1. O(2×1)/Mo(110) with threefold-hollow adsorption at θ_O = 0.5, surface Mo atom (bonded to O and 10 Mo, and to O of the adsorbate; 1.1 Å below the adsorbate-free surface's top heavy atom) beside reacted BuPO3H2 (split into C4H10O3P (on Mo) and H (on O)), coverage 0.55 per nm²: r2SCAN+rVV10 (remark: other products may be lower) r(Mo-O) 2.10 Å, smallest bond length d(Mo–Mo) 2.62 Å, longest Mo–Mo bond 3.27 Å, r(Mo_surf–O_ads) 2.16 Å